First-principles data

AlGaIn₂Se₂Te₂ (space group P1) / MS0 (remark: doubtful: it includes the strain energy of another functional's geometry) / In₂AlGaSe₄–In₂AlGaTe₄ mixing energy (Cm endmembers as reference) 3.611 meV per atom